Computed values

ZrO2(-111) (monoclinic, clean surface), surface Zr atom (bonded to 6 O, and to S of the adsorbate; 1.1 Å below the adsorbate-free surface's top heavy atom) beside intact adsorbed MeSH, coverage 0.75 per nm² by r2SCAN ΔSCF on r2SCAN+rVV10 geometries (remark: its lab check passed, but had no case like this; its calibration, in a metal, may not carry over; at best metastable, as a reacted form is lower; less sure for a transition metal in a compound) → Zr 3d5/2 BE (vs. E_vac of the adsorbate-free surface, one-point calibration to experiment) 186.81 eV